DFT results

When S1 Se1 Ti2 (Imm2) is calculated with PBE (remark: doubtful: the average over energy may be far from the value at the Fermi level itself, and can even change the other way), the D(E) averaged from about 0.4 eV below to about 0.4 eV above EF is 0.377 states/eV per atom.

When N substituting for Se in NbWS2Se2 (P-6m2) (25% N) is calculated with PBE, the D(E) averaged from about 0.4 eV below to about 0.4 eV above EF is 0.254 states/eV per atom.

We ran r2SCAN on C1 N5 Zr6 (P-3m1) and found that its D(E) averaged from about 0.4 eV below to about 0.4 eV above EF is 0.295 states/eV per atom.

We ran r2SCAN on a B_C center in C2 Nb1 V1 (P-6m2) (1 in 18) and found that its D(E) averaged from about 0.4 eV below to about 0.4 eV above EF is 0.661 states/eV per atom.

When Zn substituting for Co in RuCoAl2 (R-3m) (1 in 8) is calculated with LDA, the D(E) averaged from about 0.4 eV below to about 0.4 eV above EF is 0.483 states/eV per atom.

We ran PBE on Co3Al2Fe (P-3m1) and found that its D(E) averaged from about 0.4 eV below to about 0.4 eV above EF is 0.435 states/eV per atom, its electron spin polarization in an energy window around EF is 17.99 %, its max. atomic spin moment ms is 2.699 Bohr magnetons, its orientationally averaged unscreened plasma frequency is 3.792 eV, its ωp (basal plane) is 4.074 eV and its ωp ∥ c is 3.153 eV.

When a V_Ir^0 center in Ir2 O8 Ru1 W1 (Cmmm) (24-atom cell) is calculated with revTPSS, the D(E) averaged from about 0.4 eV below to about 0.4 eV above EF is 0.382 states/eV per atom.

When a Ni_Si^0 center (next to 2 Ir, 4 Ni and 6 Si) in Ir1 Ni1 Si2 (Pmm2) (32-atom cell) is calculated with PBEsol, the D(E) averaged from about 0.4 eV below to about 0.4 eV above EF is 0.389 states/eV per atom.

We ran PBEsol on a neutral Fe vacancy in Fe2B (I4/mcm) (24-atom cell) and found that its D(E) averaged from about 0.4 eV below to about 0.4 eV above EF is 0.878 states/eV per atom, its electron spin polarization in an energy window around EF is -6.86 %, its net magnetic moment of the simulation cell (spin only) is 23.77 Bohr magnetons and its max. atomic spin moment ms is 1.986 Bohr magnetons.

We ran rev-vdW-DF2 on a Cu_Pd center in Co2 Pd1 Si6 (P-3m1) (1 in 4) and found that its D(E) averaged from about 0.4 eV below to about 0.4 eV above EF is 0.251 states/eV per atom.

When C7 Nb4 P1 Ta4 (Imm2) is calculated with PBEsol, the D(E) averaged from about 0.4 eV below to about 0.4 eV above EF is 0.673 states/eV per atom and the enthalpy of mixing ΔH_mix from the Pmm2 end members TaNbP2 and TaNbC2 is 75.60 meV/atom.

When Sb substituting for Ta in TaIrO4 (Pmn21) (12.5% Sb) is calculated with PBE, the D(E) averaged from about 0.4 eV below to about 0.4 eV above EF is 0.290 states/eV per atom.

When a V_Al^0 center in Al2 C1 N1 Zr4 (P-3m1) (32-atom cell) is calculated with PBE, the D(E) averaged from about 0.4 eV below to about 0.4 eV above EF is 0.463 states/eV per atom.

We ran r2SCAN on Ag1 Al4 (P-6m2) and found that its D(E) averaged from about 0.4 eV below to about 0.4 eV above EF is 0.337 states/eV per atom.

When Ge3 Si2 Sn3 (Cm) is calculated with PW91, the D(E) averaged from about 0.4 eV below to about 0.4 eV above EF is 0.078 states/eV per atom.

We ran r2SCAN on Cs1 O4 Se1 (I4_1/amd) (remark: doubtful) and found that its D(E) averaged from about 0.4 eV below to about 0.4 eV above EF is 0.810 states/eV per atom.